Simulation summary

Ba2W2N5 in No. 12
functional: DFT-r2SCAN
mean Bader charge on barium atoms: 1.47 e
mean Bader charge on tungsten atoms: 2.33 e
mean Bader charge on nitrogen atoms: -1.52 e

Ra3SrPo4 in No. 65
functional: r²SCAN shifted to the HSE06 gap with spin–orbit coupling
calculated absorption onset relative to the band gap: 0.28 eV
photon energy at which the direct absorption coefficient reaches 10 μm⁻¹: 2.16 eV
optical absorption coefficient for vertical transitions at a wavelength of 589 nm: 8.4 per μm
ideal solar cell efficiency η (thickness L = 0.5 μm, direct absorption): 25.9 %

Na3Bi2ScS6 in No. 12
functional: DFT-r2SCAN
effective mass of holes at 2° to the a-axis: 0.30 m_e
hole mass along the b-axis: 0.73 m_e
hole effective mass at 2° from the c* axis: 2.2 m_e

C5H11Cl2N3 in No. 4
functional: r²SCAN+rVV10
minimum hydrogen–nitrogen bond distance d_min: 1.03 Å
minimum carbon–hydrogen bond distance d_min: 1.08 Å
C–C nearest-neighbor distance: 1.36 Å
minimum hydrogen–chlorine bond distance d_min: 2.05 Å

Pt3GeBi5 in No. 157
functional: r²SCAN+rVV10
volume per atom: 24.7 Å^3/atom

CsYbAlTe3 in No. 63
functional: r²SCAN+rVV10
electronic DOS at the Fermi energy: 0.43 per eV per atom

Ti4Pd4Au in I4/mmm
functional: DFT-r2SCAN
unscreened Drude plasma energy: 2.79 eV
lowest unscreened intraband plasma energy over electric-field directions: 2.70 eV
lowest plasmon energy: 10.58 eV
solar-weighted absorptance of an optically thick sample: 42 %
visible light transmittance of a 10 nm film: 17 %
hyperbolic bandwidth: 0.00 eV

Ba2MnPd4As3 in No. 115
functional: DFT-r2SCAN
worst-axis ρ_0λ: 56.3 ×10⁻¹⁶ Ω m²

CaAlF6 in Fm-3m
functional: DFT-r2SCAN
elastic tensor component C11: 146 GPa
elastic tensor component C12: 20.3 GPa
elastic tensor component C44: 5.7 GPa

Mg2SnN in No. 194
functional: DFT-r2SCAN
real part of the dielectric constant at a wavelength of 633 nm: -6.6
imaginary permittivity ε″ at 633 nm: 6.8

FeCo2Pt9 in P4/mmm
functional: DFT-r2SCAN
partial DOS of Fe 3d states at E_F per eV and Fe atom: 0.53
partial DOS of Co 3d states at E_F per eV and Co atom: 0.50
partial DOS of Pt 5d states at E_F per eV and Pt atom: 0.69

Ba2OS in No. 36
functional: r²SCAN+rVV10
energy above hull (E_hull): 129 meV per atom
cohesive energy E_c: 5.11 eV per atom
D_calc: 4.51 g/cc